orthorhombic TiVO4 (Pca21), vanadium-site Fe, substitution level 1/8 by r2SCAN+rVV10 => net spin moment of the cell 11 μB, largest spin moment on one atom 3.999 μB
Ti2SiAs3 (P-4m2), neutral As-on-Si antisite, 48-atom cell by r2SCAN => mean outward shift of the defect site's first shell of neighbours 0.036 Å, largest shift of a host atom 0.067 Å